At the r2SCAN+rVV10 with HSE06 band edges level, a bilayer with MoxW1−xTe2 (x = 0.25) on top of PtTeSe shows a ΔE_c (Mo0.25W0.75Te2 relative to PtTeSe) of 0.656 eV. According to r2SCAN+rVV10 with HSE06 band edges, a bilayer with HfSeS on top of MoxW1−xS2 (x = 0.75) has a ΔE_c (HfSeS relative to Mo0.75W0.25S2) of -0.620 eV. At the r2SCAN+rVV10 with HSE06 band edges level, a bilayer with MoSTe on top of GaSe shows a ΔE_c (MoSTe relative to GaSe) of 0.047 eV. According to r2SCAN+rVV10 with HSE06 band edges, a bilayer with MoSe2 on top of TeO2 has a ΔE_c (MoSe2 relative to TeO2) of -0.840 eV. At the r2SCAN+rVV10 with HSE06 band edges level, WSeTe on WTeSe shows a ΔE_c (WSeTe relative to WTeSe) of 0.677 eV. At the r2SCAN+rVV10 with HSE06 band edges level, phosphorene on MoSi2N4 shows a ΔE_c (phosphorene relative to MoSi2N4) of -0.232 eV. According to r2SCAN+rVV10 with HSE06 band edges, ZrSe2 on Mo0.75W0.25S2 has a ΔE_c (ZrSe2 relative to Mo0.75W0.25S2) of -0.817 eV. According to r2SCAN+rVV10 with HSE06 band edges, a bilayer with GeI2 on top of HfSe3 has a ΔE_c (GeI2 relative to HfSe3) of 1.044 eV.